Simulation summary

[r2SCAN+SOC] BaMgSiS4 [P21/m], electrons: maximum power factor per unit relaxation time (PF/τ) at 300 K = 16 ×10¹⁰ W/(m K² s), maximum power factor per unit relaxation time (PF/τ) at 600 K = 30 ×10¹⁰ W/(m K² s), maximum power factor per unit relaxation time (PF/τ) at 900 K = 41 ×10¹⁰ W/(m K² s)
[DFT (r2SCAN)] Ba₃Er₂O₅Cl₂ [I4/mmm] (remark: has imaginary modes): ion-clamped dielectric constant = 3.63, index of refraction (n) = 1.90, refractive index anisotropy (Δn) = 0.018, below-gap reflectance = 0.097, electronic contribution to the polarizability = 26.6 Å³ per formula unit, highest LO frequency of the IR-active modes = 736 1/cm
[r2SCAN+SOC] alpha-SnS [Pnma] (remark: The undoped crystal's own electrons and holes change the coefficient by 10 μV/K or more up to 10¹⁸ per cm³ at 600 K and up to 10¹⁹ at 900 K, and the second set's often at heavier doping and lower temperature too. Those values hang on the gap, and on giving electrons and holes the same relaxation time. r2SCAN usually makes a gap too narrow. HSE06 gives these bands a gap of 0.66 eV): σ/τ (undoped, 300 K) = 0.00019 ×10¹⁸ per Ω m s, σ/τ (undoped, 600 K) = 0.048 ×10¹⁸ per Ω m s, σ/τ (undoped, 900 K) = 0.39 ×10¹⁸ per Ω m s
[DFT (r2SCAN)] 6H-perovskite Ba₃YIr₂O₉: pressure dependence ∂ν_i/∂P of the highest-frequency vibration = 8.3 cm-1/GPa, Grüneisen parameter γ_i of the highest-wavenumber mode = 1.40, minimum mode Grüneisen parameter for frequencies at or above 50 cm-1 = 0.32, modulus of volume elasticity = 133 GPa
[r2SCAN+SOC] Ag3AsO4 [C2/c] (remark: The undoped crystal's own electrons and holes change the coefficient by 10 μV/K or more up to 10¹⁹ per cm³ at 600 K and up to 10²⁰ at 900 K, and the second set's often at heavier doping and lower temperature too. Those values, of which some even have their sign reversed, hang on the gap, and on giving electrons and holes the same relaxation time. r2SCAN usually makes a gap too narrow. HSE06 gives these bands a gap of 1.28 eV): σ/τ (undoped, 300 K) = 0.0025 ×10¹⁸ per Ω m s, σ/τ (undoped, 600 K) = 0.23 ×10¹⁸ per Ω m s, σ/τ (undoped, 900 K) = 1.3 ×10¹⁸ per Ω m s
[r2SCAN+SOC] AgHgVO₄ (silver mercury vanadium oxide) [C2]: σ/τ (undoped, 900 K) = 0.00035 ×10¹⁸ per Ω m s
[r2SCAN+SOC] Ge5Te4Se [I4/mmm] (remark: The undoped crystal's own electrons and holes change the coefficient by 10 μV/K or more up to 10¹⁸ per cm³ at 300 K, up to 10¹⁹ at 600 K and up to 10²⁰ at 900 K, and the second set's often at heavier doping and lower temperature too. Those values hang on the gap, and on giving electrons and holes the same relaxation time. r2SCAN usually makes a gap too narrow. HSE06 gives these bands a gap of 0.25 eV): intrinsic carrier concentration n_i at T = 300 K = 1.4e+18 cm^-3, intrinsic carrier concentration n_i at T = 600 K = 1.4e+19 cm^-3, intrinsic carrier concentration n_i at T = 900 K = 5.1e+19 cm^-3
[PBEsol+SOC] ordered Hf₀.₂Zr₀.₈C [I4/mmm]: critical temperature for superconductivity with Coulomb parameter μ* = 0.10 = 0.00 K, critical temperature for superconductivity with Coulomb parameter μ* = 0.16 = 0.00 K
[r2SCAN+SOC] 3R-MoS2 [R3m], electrons (remark: The undoped crystal's own electrons and holes change the coefficient by 10 μV/K or more up to 10¹⁸ per cm³ at 900 K, and the second set's often at heavier doping and lower temperature too. Those values hang on the gap, and on giving electrons and holes the same relaxation time. r2SCAN usually makes a gap too narrow. HSE06 gives these bands a gap of 1.41 eV): S (900 K, doping 1e+18 cm⁻³) = -571 uV/K, S (900 K, doping 1e+19 cm⁻³) = -577 uV/K, S (900 K, doping 1e+20 cm⁻³) = -383 uV/K, S (900 K, doping 1e+21 cm⁻³) = -192 uV/K
[hybrid DFT (HSE06)] Ba₂SiS₄ [Pnma]: ion-clamped dielectric constant = 4.64, index of refraction (n) = 2.15, refractive index anisotropy (Δn) = 0.054, below-gap reflectance = 0.134, electronic contribution to the polarizability = 23.7 Å³ per formula unit
[DFT (r2SCAN)] Y₄N₂Te₂S [C2/m]: vib. free energy (50 K) = 41 meV per atom, vib. free energy (100 K) = 37 meV per atom, vib. free energy (200 K) = 20 meV per atom, vib. free energy (298 K) = -7 meV per atom, vib. free energy (600 K) = -131 meV per atom, vib. free energy (1000 K) = -353 meV per atom
[r2SCAN+U and HSE06] double perovskite Pr₂CoTiO₆: static relative permittivity = 23.9
[DFT (r2SCAN)] AgBF₄ [Pnma]: vib. free energy (50 K) = 72 meV per atom, vib. free energy (100 K) = 67 meV per atom, vib. free energy (200 K) = 51 meV per atom, vib. free energy (298 K) = 26 meV per atom, vib. free energy (600 K) = -83 meV per atom, vib. free energy (1000 K) = -281 meV per atom
[r2SCAN+U] CuNiO2 [C2/m], at 600 K: cubic-to-harmonic force ratio in percent at classical thermal displacements = 26, % of heat-carrying phonon scattering from 4ph processes = 11, percentage of lattice thermal conductivity from wave-like tunnelling = 3
[DFT (r2SCAN)] chalcopyrite CdGeP₂: vib. free energy (50 K) = 41 meV per atom, vib. free energy (100 K) = 37 meV per atom, vib. free energy (200 K) = 20 meV per atom, vib. free energy (298 K) = -6 meV per atom, vib. free energy (600 K) = -128 meV per atom, vib. free energy (1000 K) = -347 meV per atom
[r2SCAN+rVV10] cubic BaCl₂ [Fm-3m], at a temperature of 300 K: heat-carrier mean free path (median) = 28 nm, median velocity of the phonons responsible for heat conduction = 2.0 km s⁻¹, τ_median of heat-conducting phonons = 13 ps